DFT results

We ran r2SCAN on a Zn atom (bonded to 4 O; 3.76 Å from the defect) at an O vacancy holding one H (charge +1; as H on metal; the missing O was bonded to 1 In, 1 Ga and 2 Zn; nearest metals Ga at 1.9 Å, Zn at 2.1 Å, Zn at 2.5 Å, In at 2.6 Å and Ga at 3.5 Å) in amorphous InGaZnO4 quenched at 3 K/ps (remark: not checked against measurements; a learned potential made the glass; without the cell's charged background, about 0.2 eV higher per unit of positive charge; with the core hole its sign may differ) and found that its initial-state Zn 1s binding-energy shift (relative to its element's mean in the defect-free film) is 0.27 eV and its initial-state Zn 1s binding-energy shift (relative to the same atom without the defect) is 0.12 eV.